Compound & Space group & Case & Method & Remark & Defect formation enthalpy ΔHf [eV] \\
\hline
Ca3TaO6 & R-3 & neutral Ta vacancy (site 2 of 2), 40-atom cell, from the pure elements & BEEF-vdW & doubtful: it includes the strain energy of another functional's geometry & 11.97 \\
Sr2Au3Ga6 & P31m, no. 157 & neutral Ga vacancy (4-fold site), 33-atom cell, μi = μi(pure element) & MACE-MPA-0 (machine-learned potential) & - & 0.94 \\
Ba2AuAg3Sn4 & P-4m2, no. 115 & neutral Ag vacancy (5-fold site), 30-atom cell, μi = μi(pure element) & PBEsol & doubtful: it relaxed to a cell whose proportions differ from the given one's by over 8% & 0.79 \\
Ti4N2PSb & P-6m2 & neutral Ti-on-Sb antisite, 32-atom cell, from the pure elements & optB88-vdW & doubtful: it includes the strain energy of another functional's geometry & 0.13 \\
Ti2WMoTe8 & Pmm2 & neutral Te vacancy (next to 1 Mo and 2 Ti), 24-atom cell, from the pure elements & r²SCAN & doubtful: it includes the strain energy of another functional's geometry & 1.35 \\
Ba2CuGa3Al4 & P-4m2, no. 115 & neutral Ga vacancy (4-fold site), 30-atom cell, μi = μi(pure element) & HSE06 & doubtful: it includes the strain energy of another functional's geometry & 1.55 \\
Ga4AlSb5 & Cm, no. 8 & neutral Ga on the Sb site (site 5 of 5), 30-atom cell, μi = μi(pure element) & r²SCAN & doubtful: it includes the strain energy of another functional's geometry & 1.27 \\
SbP (antimony monophosphide) & R3m, no. 160 & neutral Sb vacancy, antimony-rich, 32 atoms/cell & PET-MAD-S 1.6+D3(BJ) (machine-learned potential) & - & 1.72 \\